First-principles data

compound & symmetry & case & functional & work function Φ [eV] \\
\hline
Cu3Ga & P63/mmc & (0001) surface, 8.5 Å film & PW91 & 4.64 \\